Within rev-vdW-DF2, the band of the symmetric Ge-H stretch of GeH3 bonded to Ge (one mode per cell) at the reacting site after the step Ge2H6(g) → Ge2H5* + H* (at the two atoms of one dimer (bare Si and bare Ge)) on Si(001)-(2×1):H surface (termination intact outside the sites involved) (2.4 nm² cell) (remark: the product may have lower forms) is found to have a d_avg of the bonds involved in the stretching mode of 1.542 Å.